Computed values

r2SCAN gives the (110) L21 Zr₂TiAl surface (4.8 Å film) a net spin moment of 1.00 μ_B/atom.
r2SCAN gives the (100) U₂Ni₂In surface (P4/mbm) (7.4 Å film) (remark: doubtful: the cell isn't fully relaxed) a net spin moment of 1.09 μ_B/atom.
PBEsol gives La2NiTiO6 (R-3) (remark: not the ground state) a net spin moment of 0.20 μ_B/atom.
rVV10 predicts that CrCo3Te4Br4 (P1) has a net spin moment of 0.25 μ_B/atom.
PBEsol+SOC gives the (101̄0) TaCo surface (P6₃/mmc) (4.3 Å film) a net spin moment of 0.44 μ_B/atom.
PBEsol predicts that the (110) Fe₆PtPdNi₂ surface (P4mm) (3.7 Å film) has a net spin moment of 1.96 μ_B/atom.
TM predicts that VGeO₄ (I4₁md) has a net spin moment of 0.17 μ_B/atom.
HSE06 gives a thin (101̄0)-oriented layer of RuCoCu (about 9 Å thick, with Pd for the outermost Cu) a net spin moment of 1.12 μ_B/atom.
HSEsol gives Ti3MoS4Se2Te2 (Cm) a net spin moment of 0.17 μ_B/atom.
WC predicts that Ti4CoPd (P4/mmm) has a net spin moment of 0.07 μ_B/atom.
r2SCAN predicts that the (001) CuWO₄ surface (P2₁/c) (10.5 Å film) (remark: not the ground state; doubtful: two programs disagree under PBEsol) has a net spin moment of 0.17 μ_B/atom.
HISS gives the (112̄0) NiAgF₂ surface (R3̄m) (4.4 Å film) a net spin moment of 0.42 μ_B/atom.
HSE06 gives the (100) surface of YNiO3 (Pnma) (8.2 Å film) a net spin moment of 0.20 μ_B/atom.
vdW-DF2 predicts that MoWVSe₆ (Cm) has a net spin moment of 0.08 μ_B/atom.
HSE06 gives the (100) surface of Fe5Co3 (I4/mmm) (9.9 Å film) a net spin moment of 2.53 μ_B/atom.
HSE06 predicts that Y₂MnGa₃ (P6₃/mmc) has a net spin moment of 0.65 μ_B/atom.
HSE06 gives MnAsSe₄ (P1̄) a net spin moment of 0.40 μ_B/atom.
BEEF-vdW predicts that a (11-20) film of Ir2CoAl (about 8 Å thick) has a net spin moment of 0.35 μ_B/atom.
HSE06 gives a thin (110)-oriented layer of MnAu₂Zn (about 9 Å thick) a net spin moment of 1.17 μ_B/atom.
LDA+U predicts that FeNb2O6 (C2/m) has a net spin moment of 0.44 μ_B/atom.
PBEsol predicts that the (001) MoCr surface (Fd3̄m) (12.0 Å film) (remark: doubtful) has a net spin moment of 0.38 μ_B/atom.
r²SCAN+D3(BJ) predicts that TiBr₂I (Ama2) has a net spin moment of 0.04 μ_B/atom.
PBEsol predicts that the (112̄0) Co₃CuAl₂ surface (P3m1) (5.2 Å film) has a net spin moment of 0.61 μ_B/atom.
LDA gives Cr3Au5 (Cmmm) (remark: not the ground state) a net spin moment of 1.50 μ_B/atom.
PBEsol predicts that the (100) CuAl2-type FeGe₂ surface (5.8 Å film) has a net spin moment of 0.36 μ_B/atom.
r²SCAN+rVV10 gives a 2D sheet of MnCoSe₂ (P4̄m2) (3 layers) a net spin moment of 1.46 μ_B/atom.
HSE06 gives CsAgRuBr₅Cl (P1) a net spin moment of 0.22 μ_B/atom.
PBEsol gives the (001) NaVF₄ surface (P2₁/c) (3.7 Å film) a net spin moment of 0.33 μ_B/atom.
r²SCAN+rVV10 predicts that the (100) surface of Cs2RbMnO4 (Imm2) (6.3 Å film) has a net spin moment of 0.25 μ_B/atom.
HSE06 gives FeCo₄Pd₅PtCu (Pm) (remark: doubtful: the cell isn't fully relaxed) a net spin moment of 1.21 μ_B/atom.
PBEsol gives the (010) CrGa₂Sb₂ surface (Ibam) (17.5 Å film) a net spin moment of 0.39 μ_B/atom.
LDA predicts that the (11-20) surface of FePt2 (P63/mmc) (8.6 Å film) has a net spin moment of 1.31 μ_B/atom.